First-principles data

Q: What does r²SCAN ΔSCF on r²SCAN+rVV10 geometries give for a surface Hf atom (bonded to 6 O, and to F of the adsorbate; 1.6 Å below the adsorbate-free surface's top heavy atom) beside intact adsorbed CF2 on hydroxylated monoclinic HfO2(-111) surface (2.3 terminal OH/nm², 2.3 bridging OH/nm²) (adsorbed at a surface density of 0.76 × 10¹⁴ per cm²) (remark: its lab check passed, but had no case like this; its calibration, in a metal, may not carry over; at best metastable, as a reacted form is lower; a bond of the surface opens; less sure for a transition metal in a compound)?
A: The core-level Hf 4f7/2 binding energy (from the vacuum level of the adsorbate-free surface, calibrated to one measured line) is 21.69 eV.

Q: What does HSE06 give for selenium incorporated on the nitrogen sublattice (Se_N) in beta-silicon nitride (space group P6_3/m, #176) (charge +2, spin 1/2, on the N site with 3 Si at a mean 1.73 Å, about C3h symmetry, nucleus: Si with 4 N at 1.72 to 1.78 Å, 3.39 Å from the atom with the most spin, mean of 6 alike) (remark: the isotropic part lacks core polarization)?
A: The principal ²⁹Si hyperfine value (smallest in size) is 5.45 MHz, the principal ²⁹Si hyperfine value (middle in size) is 6.66 MHz and the principal ²⁹Si hyperfine value (largest in size) is 6.97 MHz.